Calculated properties

With SevenNet-l3i5 (machine-learned potential), we obtain for Ca1 Cd7 O8 [P3m1] a B$_0$ of 94 GPa.
With DFT (PBEsol), we obtain for ordered FrRb$_{1.5}$K$_{0.5}$H$_3$ [Cm] a B$_0$ of 12 GPa.
Calculations on Cu8Al [I4/mmm] with PET-OMat-S (machine-learned potential) yield a B$_0$ of 137 GPa.
With HSE06 hybrid DFT, we obtain for Mo1 Pd1 W2 [P4/mmm] a B$_0$ of 286 GPa.